Relaxed structures from a DFT study of SiH2I adsorbed on Si-terminated Mo3Si(110) precovered with 5.9 I per nm²

They can include metastable forms and reference structures, such as a clean host or a free molecule. Learned potentials proposed many of the starting structures, and made any amorphous part.

A slab (H2I9Mo48Si25), relaxed in rev-vdW-DF2 with the first 32 atoms held:
84
Lattice="11.9807 0 0 -3.9936 11.2955 0 0 0 25" pbc="T T F"
Si 5.99 0 6
Si 9.984 1.412 6
Si 1.997 2.824 6
Si 5.99 4.236 6
Si -1.997 5.648 6
Si 1.997 7.06 6
Si 5.99 8.472 6
Si -1.997 9.884 6
Mo 0.499 0.706 6.865
Mo 3.494 0.706 6.865
Mo -0.499 3.53 6.865
Mo 8.486 3.53 6.865
Mo 4.493 6.354 6.865
Mo 7.488 6.354 6.865
Mo 0.499 9.178 6.865
Mo 3.494 9.178 6.865
Mo 7.987 0.706 7.729
Mo 5.99 2.118 7.729
Mo 3.994 3.53 7.729
Mo 1.997 4.942 7.729
Mo 0 6.354 7.729
Mo -1.997 7.766 7.729
Mo 7.987 9.178 7.729
Mo 5.99 10.589 7.729
Mo 1.498 2.118 8.594
Mo 10.483 2.118 8.594
Mo 6.489 4.942 8.594
Mo 9.485 4.942 8.594
Mo 2.496 7.766 8.594
Mo 5.491 7.766 8.594
Mo -1.498 10.589 8.594
Mo 1.498 10.589 8.594
Si 3.993 1.409 9.431
Si 0.001 4.246 9.431
Si 3.981 5.636 9.439
Si 7.983 7.066 9.443
Si -0.005 8.486 9.444
Si 3.995 9.881 9.432
Si 7.989 11.284 9.429
Si 7.975 2.812 9.451
Mo 9.42 0.636 10.302
Mo 6.537 0.774 10.345
Mo 5.439 3.471 10.307
Mo 1.43 6.284 10.316
Mo -1.456 6.45 10.313
Mo -2.571 9.084 10.344
Mo 6.567 9.252 10.337
Mo 2.549 3.6 10.358
Mo 1.994 0.693 11.118
Mo -0.012 2.109 11.096
Mo 9.982 3.526 11.107
Mo 7.99 4.944 11.125
Mo 5.985 6.346 11.14
Mo 3.983 7.762 11.082
Mo 0.012 10.6 11.142
Mo 1.999 9.198 11.152
Mo 4.431 1.988 12.101
Mo 7.602 2.236 12.144
Mo 0.371 4.788 12.081
Mo 3.629 5.1 12.142
Mo -0.37 7.918 12.123
Mo 4.364 10.477 12.067
Mo 7.649 10.769 12.127
Mo 8.321 7.547 12.238
Si 9.936 1.381 12.692
Si 1.936 2.887 12.721
Si 5.934 4.186 12.712
Si -1.99 5.677 12.681
Si 1.965 7.053 12.677
Si 5.992 8.478 12.671
Si -2.027 9.836 12.697
Si 6.039 0.064 12.861
H 4.528 1.931 13.982
Si 2.993 1.814 14.466
H 2.697 0.375 14.693
I 4.681 9.414 14.685
I 11.44 0.569 14.806
I 7.283 3.359 14.824
I -0.704 4.731 14.796
I 3.117 5.995 14.815
I -0.721 8.669 14.8
I 7.917 7.245 14.979
I 1.852 11.152 15.518
I 3.194 2.768 16.744

A slab (H2I9Mo48Si25), relaxed in rev-vdW-DF2 with the first 32 atoms held:
84
Lattice="11.9807 0 0 -3.9936 11.2955 0 0 0 25" pbc="T T F"
Si 5.99 0 6
Si 9.984 1.412 6
Si 1.997 2.824 6
Si 5.99 4.236 6
Si -1.997 5.648 6
Si 1.997 7.06 6
Si 5.99 8.472 6
Si -1.997 9.884 6
Mo 0.499 0.706 6.865
Mo 3.494 0.706 6.865
Mo -0.499 3.53 6.865
Mo 8.486 3.53 6.865
Mo 4.493 6.354 6.865
Mo 7.488 6.354 6.865
Mo 0.499 9.178 6.865
Mo 3.494 9.178 6.865
Mo 7.987 0.706 7.729
Mo 5.99 2.118 7.729
Mo 3.994 3.53 7.729
Mo 1.997 4.942 7.729
Mo 0 6.354 7.729
Mo -1.997 7.766 7.729
Mo 7.987 9.178 7.729
Mo 5.99 10.589 7.729
Mo 1.498 2.118 8.594
Mo 10.483 2.118 8.594
Mo 6.489 4.942 8.594
Mo 9.485 4.942 8.594
Mo 2.496 7.766 8.594
Mo 5.491 7.766 8.594
Mo -1.498 10.589 8.594
Mo 1.498 10.589 8.594
Si 11.971 0.001 9.43
Si 3.997 1.417 9.426
Si 7.999 2.828 9.436
Si 0.017 4.251 9.444
Si 4 5.645 9.427
Si 7.975 7.07 9.423
Si -0.011 8.456 9.444
Si 4.003 9.884 9.459
Mo 6.554 0.772 10.301
Mo 5.453 3.431 10.327
Mo 2.562 3.608 10.319
Mo 1.456 6.302 10.342
Mo -1.448 6.407 10.334
Mo -2.566 9.094 10.316
Mo 6.531 9.293 10.343
Mo 9.421 0.626 10.378
Mo 1.997 0.698 11.125
Mo 0.012 2.128 11.094
Mo 9.992 3.554 11.116
Mo 8.005 4.953 11.138
Mo 5.989 6.354 11.085
Mo -0.003 10.575 11.078
Mo 3.979 7.761 11.167
Mo 1.993 9.161 11.162
Mo 4.348 1.937 12.106
Mo 7.544 2.235 12.137
Mo 0.405 4.838 12.104
Mo 3.617 5.123 12.074
Mo 8.38 7.57 12.062
Mo -0.395 7.847 12.102
Mo 4.343 10.456 12.244
Mo 7.668 10.808 12.192
Si 5.954 0.025 12.653
Si 10.061 1.456 12.698
Si 2.042 2.841 12.676
Si 6.017 4.193 12.67
Si 5.981 8.522 12.665
Si -2.008 9.846 12.666
Si -1.965 5.656 12.842
Si 1.96 7.005 12.869
H 7.34 2.211 14.031
Si 8.732 1.568 14.549
I 7.265 7.627 14.712
I 4.63 1.065 14.833
I 0.837 3.745 14.774
I 4.644 4.92 14.755
I -0.882 8.829 14.767
I 7.967 11.276 14.94
I 4.175 10.463 15.132
I 9.571 5.084 15.391
I 2.275 7.418 15.486
H 8.846 2.258 15.86

A slab (H2I9Mo48Si25), relaxed in rev-vdW-DF2 with the first 32 atoms held:
84
Lattice="11.9807 0 0 -3.9936 11.2955 0 0 0 25" pbc="T T F"
Si 5.99 0 6
Si 9.984 1.412 6
Si 1.997 2.824 6
Si 5.99 4.236 6
Si -1.997 5.648 6
Si 1.997 7.06 6
Si 5.99 8.472 6
Si -1.997 9.884 6
Mo 0.499 0.706 6.865
Mo 3.494 0.706 6.865
Mo -0.499 3.53 6.865
Mo 8.486 3.53 6.865
Mo 4.493 6.354 6.865
Mo 7.488 6.354 6.865
Mo 0.499 9.178 6.865
Mo 3.494 9.178 6.865
Mo 7.987 0.706 7.729
Mo 5.99 2.118 7.729
Mo 3.994 3.53 7.729
Mo 1.997 4.942 7.729
Mo 0 6.354 7.729
Mo -1.997 7.766 7.729
Mo 7.987 9.178 7.729
Mo 5.99 10.589 7.729
Mo 1.498 2.118 8.594
Mo 10.483 2.118 8.594
Mo 6.489 4.942 8.594
Mo 9.485 4.942 8.594
Mo 2.496 7.766 8.594
Mo 5.491 7.766 8.594
Mo -1.498 10.589 8.594
Mo 1.498 10.589 8.594
Si 3.995 1.417 9.425
Si 7.98 2.824 9.432
Si -0.011 4.235 9.445
Si 3.984 5.649 9.433
Si 7.994 7.058 9.427
Si -0.006 8.472 9.436
Si -3.989 11.293 9.438
Si 4.007 9.915 9.464
Mo 6.537 0.787 10.326
Mo 5.418 3.45 10.314
Mo 2.538 3.62 10.314
Mo 1.425 6.281 10.318
Mo -1.432 6.452 10.338
Mo -2.543 9.071 10.33
Mo 6.53 9.261 10.31
Mo 9.451 0.655 10.391
Mo 1.997 0.722 11.084
Mo 9.98 3.514 11.128
Mo 7.991 4.94 11.109
Mo 5.988 6.357 11.11
Mo 4.001 7.772 11.115
Mo 1.997 9.167 11.121
Mo 0.005 10.59 11.127
Mo -0.011 2.112 11.152
Mo 4.362 1.943 12.119
Mo 7.61 2.276 12.078
Mo 0.409 4.769 12.109
Mo 3.612 5.097 12.102
Mo 8.36 7.547 12.109
Mo 7.548 10.729 12.07
Mo -0.343 7.973 12.235
Mo 4.419 10.451 12.161
Si -1.977 9.873 12.634
Si 5.97 0.057 12.685
Si 2.007 2.865 12.69
Si 5.925 4.224 12.662
Si -1.985 5.694 12.678
Si 1.982 7.038 12.683
Si 5.996 8.541 12.711
Si 9.954 1.366 12.932
I -3.186 10.639 14.702
I 3.467 2.057 14.846
I 7.133 3.338 14.784
I -0.67 4.788 14.781
I 3.242 6.091 14.817
I 7.215 7.348 14.774
I 3.184 10.507 14.805
I -0.146 8.393 14.981
Si 10.385 1.672 15.335
H -0.167 1.995 15.605
H 9.52 2.657 16.039
I 6.065 11.037 16.968

A slab (H2I9Mo48Si25), relaxed in rev-vdW-DF2 with the first 32 atoms held:
84
Lattice="11.9807 0 0 -3.9936 11.2955 0 0 0 25" pbc="T T F"
Si 5.99 0 6
Si 9.984 1.412 6
Si 1.997 2.824 6
Si 5.99 4.236 6
Si -1.997 5.648 6
Si 1.997 7.06 6
Si 5.99 8.472 6
Si -1.997 9.884 6
Mo 0.499 0.706 6.865
Mo 3.494 0.706 6.865
Mo -0.499 3.53 6.865
Mo 8.486 3.53 6.865
Mo 4.493 6.354 6.865
Mo 7.488 6.354 6.865
Mo 0.499 9.178 6.865
Mo 3.494 9.178 6.865
Mo 7.987 0.706 7.729
Mo 5.99 2.118 7.729
Mo 3.994 3.53 7.729
Mo 1.997 4.942 7.729
Mo 0 6.354 7.729
Mo -1.997 7.766 7.729
Mo 7.987 9.178 7.729
Mo 5.99 10.589 7.729
Mo 1.498 2.118 8.594
Mo 10.483 2.118 8.594
Mo 6.489 4.942 8.594
Mo 9.485 4.942 8.594
Mo 2.496 7.766 8.594
Mo 5.491 7.766 8.594
Mo -1.498 10.589 8.594
Mo 1.498 10.589 8.594
Si 4 1.404 9.434
Si 7.986 2.82 9.436
Si 0.01 4.253 9.45
Si 3.99 5.634 9.439
Si 7.988 7.07 9.428
Si -0.007 8.478 9.432
Si 3.98 9.883 9.448
Si 7.978 11.291 9.429
Mo 9.415 0.627 10.32
Mo 6.555 0.806 10.346
Mo 5.454 3.437 10.322
Mo 2.539 3.594 10.348
Mo 1.458 6.298 10.34
Mo -1.454 6.437 10.31
Mo -2.567 9.102 10.327
Mo 6.534 9.267 10.318
Mo 1.993 0.705 11.125
Mo -0.011 2.107 11.093
Mo 9.981 3.524 11.117
Mo 7.991 4.941 11.131
Mo 5.991 6.367 11.081
Mo 1.988 9.159 11.137
Mo 0.006 10.596 11.125
Mo 3.976 7.755 11.156
Mo 4.431 1.958 12.142
Mo 0.4 4.837 12.11
Mo 3.574 5.116 12.072
Mo 8.365 7.577 12.124
Mo -0.379 7.91 12.075
Mo 4.399 10.41 12.121
Mo 7.612 10.748 12.116
Mo 7.652 2.337 12.234
Si 6.012 0.037 12.688
Si 9.978 1.395 12.682
Si 1.916 2.91 12.735
Si 6 4.219 12.659
Si -1.986 5.712 12.698
Si 6.007 8.512 12.687
Si -2.055 9.862 12.682
Si 1.937 6.991 12.877
H 4.433 1.834 14.077
Si 2.87 1.781 14.492
H 2.575 0.336 14.63
I 4.698 5.09 14.685
I 11.264 0.448 14.828
I -0.765 4.718 14.797
I 7.449 7.699 14.842
I -0.777 8.871 14.765
I 3.405 10.465 14.777
I 7.815 2.789 14.98
I 2.13 7.119 15.576
I 2.872 2.554 16.848

A slab (H2I9Mo48Si25), relaxed in rev-vdW-DF2 with the first 32 atoms held:
84
Lattice="11.9807 0 0 -3.9936 11.2955 0 0 0 25" pbc="T T F"
Si 5.99 0 6
Si 9.984 1.412 6
Si 1.997 2.824 6
Si 5.99 4.236 6
Si -1.997 5.648 6
Si 1.997 7.06 6
Si 5.99 8.472 6
Si -1.997 9.884 6
Mo 0.499 0.706 6.865
Mo 3.494 0.706 6.865
Mo -0.499 3.53 6.865
Mo 8.486 3.53 6.865
Mo 4.493 6.354 6.865
Mo 7.488 6.354 6.865
Mo 0.499 9.178 6.865
Mo 3.494 9.178 6.865
Mo 7.987 0.706 7.729
Mo 5.99 2.118 7.729
Mo 3.994 3.53 7.729
Mo 1.997 4.942 7.729
Mo 0 6.354 7.729
Mo -1.997 7.766 7.729
Mo 7.987 9.178 7.729
Mo 5.99 10.589 7.729
Mo 1.498 2.118 8.594
Mo 10.483 2.118 8.594
Mo 6.489 4.942 8.594
Mo 9.485 4.942 8.594
Mo 2.496 7.766 8.594
Mo 5.491 7.766 8.594
Mo -1.498 10.589 8.594
Mo 1.498 10.589 8.594
Si 3.996 1.431 9.444
Si 3.985 5.654 9.429
Si 7.993 7.057 9.442
Si 0.003 8.471 9.448
Si 3.992 9.89 9.442
Si 7.986 11.294 9.433
Si 8.011 2.84 9.461
Si -0.007 4.237 9.452
Mo 9.432 0.645 10.311
Mo 6.514 0.764 10.273
Mo 5.455 3.463 10.332
Mo 2.541 3.627 10.312
Mo 1.418 6.279 10.339
Mo -1.419 6.437 10.324
Mo -2.531 9.084 10.319
Mo 6.537 9.265 10.304
Mo 2.009 0.71 11.079
Mo 0.022 2.125 11.147
Mo 7.97 4.963 11.146
Mo 5.986 6.353 11.122
Mo 4.007 7.78 11.105
Mo 1.994 9.175 11.133
Mo 10.022 3.552 11.233
Mo 0.001 10.591 11.151
Mo 4.427 1.979 12.126
Mo 7.546 2.238 12.085
Mo 3.642 5.105 12.069
Mo 8.386 7.608 12.112
Mo 4.394 10.445 12.141
Mo 7.598 10.752 12.088
Mo 0.416 4.783 12.258
Mo -0.371 7.984 12.27
Si 6.027 0.085 12.708
Si 9.954 1.247 12.718
Si 2.03 2.849 12.672
Si -1.914 5.807 12.672
Si 1.968 7.058 12.694
Si 6.001 8.554 12.686
Si -2.013 9.878 12.681
Si 5.919 4.174 12.852
Si 8.95 3.505 13.642
H 7.629 2.378 13.871
H 8.851 4.642 14.604
I 3.461 6.318 14.691
I -3.354 10.936 14.721
I 3.379 2.055 14.789
I 7.341 7.582 14.765
I 3.288 10.424 14.835
I 0.248 4.682 14.986
I -0.275 8.344 15.021
I 9.96 1.905 15.55
I 6.199 4.194 15.583

A slab (H2I9Mo48Si25), relaxed in rev-vdW-DF2 with the first 32 atoms held:
84
Lattice="11.9807 0 0 -3.9936 11.2955 0 0 0 25" pbc="T T F"
Si 5.99 0 6
Si 9.984 1.412 6
Si 1.997 2.824 6
Si 5.99 4.236 6
Si -1.997 5.648 6
Si 1.997 7.06 6
Si 5.99 8.472 6
Si -1.997 9.884 6
Mo 0.499 0.706 6.865
Mo 3.494 0.706 6.865
Mo -0.499 3.53 6.865
Mo 8.486 3.53 6.865
Mo 4.493 6.354 6.865
Mo 7.488 6.354 6.865
Mo 0.499 9.178 6.865
Mo 3.494 9.178 6.865
Mo 7.987 0.706 7.729
Mo 5.99 2.118 7.729
Mo 3.994 3.53 7.729
Mo 1.997 4.942 7.729
Mo 0 6.354 7.729
Mo -1.997 7.766 7.729
Mo 7.987 9.178 7.729
Mo 5.99 10.589 7.729
Mo 1.498 2.118 8.594
Mo 10.483 2.118 8.594
Mo 6.489 4.942 8.594
Mo 9.485 4.942 8.594
Mo 2.496 7.766 8.594
Mo 5.491 7.766 8.594
Mo -1.498 10.589 8.594
Mo 1.498 10.589 8.594
Si 4.001 1.414 9.427
Si 7.995 2.828 9.45
Si 0.009 4.246 9.45
Si 4.002 5.643 9.426
Si 7.974 7.066 9.426
Si -0.012 8.458 9.446
Si 3.986 9.869 9.442
Si 7.982 11.286 9.434
Mo 9.427 0.615 10.3
Mo 6.561 0.784 10.318
Mo 5.455 3.43 10.325
Mo 2.564 3.607 10.316
Mo 1.453 6.296 10.339
Mo -1.452 6.405 10.339
Mo -2.57 9.094 10.316
Mo 6.53 9.285 10.348
Mo 1.992 0.701 11.127
Mo -0.006 2.117 11.1
Mo 9.983 3.539 11.147
Mo 5.989 6.356 11.094
Mo 1.991 9.163 11.149
Mo 0.001 10.583 11.082
Mo 8.004 4.953 11.157
Mo 3.978 7.756 11.151
Mo 4.351 1.923 12.114
Mo 0.406 4.84 12.104
Mo 3.612 5.123 12.072
Mo 8.363 7.574 12.074
Mo -0.394 7.853 12.099
Mo 7.603 2.24 12.173
Mo 4.351 10.463 12.2
Mo 7.632 10.819 12.209
Si 9.959 1.367 12.628
Si 5.987 0.01 12.674
Si 2.043 2.841 12.669
Si 6.01 4.18 12.669
Si 5.942 8.553 12.698
Si -2.018 9.857 12.655
Si -1.952 5.687 12.866
Si 1.965 7.015 12.862
I 7.276 7.655 14.719
Si 4.162 10.666 14.736
I 4.529 1.091 14.812
I 0.855 3.77 14.769
I 4.662 4.928 14.753
I -0.874 8.891 14.751
I 11.915 0.06 14.941
I 8.213 2.018 15.043
I 2.403 7.569 15.401
I 9.743 5.316 15.482
H 2.885 10.549 15.496
H 5.232 10.244 15.699
